Computed values

Formula & Symmetry & Theory & Remark & Result \\
\hline
Y₂MnPt₇P₃ & I4̄m2 & r²SCAN & - & energy of formation -1.07 eV/atom \\
Al₂SbO₆ & P4₂/mnm & r²SCAN & - & absorption of a small sphere in water (400 to 700 nm) 7.0 μm²/μm³; absorption of a small sphere in water (700 to 1350 nm) 11 μm²/μm³ \\
CsAlS3 & Cc & r2SCAN + SOC & - & valence spin splitting 0.00 meV; conduction spin splitting 6 meV \\
SrPdPtIn & R3m & r²SCAN & - & nearest neighbours (Pt–In) 2.71 Å; nearest neighbours (Pd–In) 2.72 Å; nearest neighbours (Sr–Pd) 3.07 Å \\
Ba₂Fe₂OS₂F₂ & I4/mmm & r²SCAN & - & electrons per atom (filled shells, S 3p) 5.1; band centre from the valence band top (filled shells, S 3p) -3.06 eV; electrons per atom (filled shells, F 2p) 5.7; band centre from the valence band top (filled shells, F 2p) -5.29 eV \\
C12H10Cd2N16 & P-1 & r2SCAN+rVV10 & - & elastic constant (C44) 6.7 GPa; elastic constant (C55) 6.6 GPa; elastic constant (C66) 4.1 GPa; elastic constant (C14) -0.1 GPa; elastic constant (C15) 3.9 GPa; elastic constant (C16) 0.5 GPa \\
Mn5NiPd6 & Immm & r²SCAN & - & mean Bader charge (Mn) 0.81 e; mean Bader charge (Ni) 0.06 e; mean Bader charge (Pd) -0.68 e \\
BaNb7O9 & P4/mmm & r²SCAN & - & interband ε2 (0.5 eV) 8.4; interband ε2 (0.75 eV) 18; interband ε2 (1 eV) 22; interband ε2 (1.25 eV) 20; interband ε2 (1.5 eV) 17; interband ε2 (2 eV) 15 \\
AgB₂S₄O₁₆ & P1̄ & r²SCAN & - & distance to the valence top of the other spin 0.22 eV \\
GaAm₃O₆ & Cmc2₁ & r²SCAN & - & effective density of valence states at 300 K 7.5e+19 per cm³; distance to the next valence band of its spin 0.12 eV; distance to the valence top of the other spin 2.83 eV \\
CoNi₁₂Rh₃ & P4/mmm & r2SCAN + SOC & - & magnetic anisotropy constant -0.39 MJ/m³; magnetic anisotropy energy -0.034 meV per magnetic atom; spin magnetisation 0.94 T \\
Li2AgNpCl8 & P-1 & r2SCAN+U & - & sizes of spin moments (with spin-orbit coupling, Ag) 0.38 μB; sizes of spin moments (with spin-orbit coupling, Np) 2.70 μB; net spin moment (with spin-orbit coupling) 1.88 μB per formula unit \\
SrPdAg₄ & P6̄m2 & r²SCAN & - & nearest neighbours (Ag–Ag) 2.79 Å; nearest neighbours (Pd–Ag) 2.80 Å; nearest neighbours (Sr–Ag) 3.24 Å \\
Cs5Tl9 & P-62m & r²SCAN & - & states at the Fermi level per eV per atom of its element (Tl 6s) 0.061; states at the Fermi level per eV per atom of its element (Tl 6p) 0.55 \\
W₂Mn₂Fe₂GaAl & P4̄m2 & r²SCAN & metallic, and in good metals electrons carry most of the heat & bulk over shear modulus 1.63; longitudinal sound speed 5.27 km/s; transverse sound speed 3.06 km/s; mean sound speed 3.40 km/s; Debye temperature 428 K; minimum lattice thermal conductivity 1.1 W/(m K) \\
C8H8ClIO & P21/c & r2SCAN+rVV10 & - & electrons per atom (filled shells, C 2p) 2.8; band centre from the valence band top (filled shells, C 2p) -4.83 eV; electrons per atom (filled shells, H 1s) 0.6; band centre from the valence band top (filled shells, H 1s) -5.88 eV; electrons per atom (filled shells, O 2p) 4.8; band centre from the valence band top (filled shells, O 2p) -4.30 eV \\
Tl₅InO₄ & C2/m & r2SCAN+rVV10 & - & hole mass (along b) 0.30 m_e; hole mass (at 4° from c) 0.59 m_e; hole mass (at 4° from the normal to the bc plane) 7.1 m_e \\
Ni₃Rh₂Pt₆ & P1̄ & r²SCAN & - & volume 14.0 Å³/atom \\
La₆PtSe₃S₂ & C2/m & r2SCAN+rVV10 & - & resistivity times mean free path along worst axis 64.8 ×10⁻¹⁶ Ω m² \\
HfAgIn₂ & P4/mmm & r²SCAN & metallic, and in good metals electrons carry most of the heat & bulk over shear modulus 2.12; longitudinal sound speed 3.95 km/s; transverse sound speed 2.12 km/s; mean sound speed 2.37 km/s; Debye temperature 258 K; minimum lattice thermal conductivity 0.61 W/(m K) \\
Zr₆Pt₂C & P2₁/c & r²SCAN & - & energy of formation -0.75 eV/atom \\
CuCo5O8 & R-3m & r2SCAN+U & - & largest spin moment within a sphere 2.42 μB \\
Pa₃Hg & P4/mmm & r²SCAN & - & volume 24.2 Å³/atom \\
Ca₂Ag₃Al₅ & P4̄m2 & r²SCAN & - & colour CIELAB (L*) 83; colour CIELAB (a*) 2; colour CIELAB (b*) -3; colour CIELAB (C*) 3 \\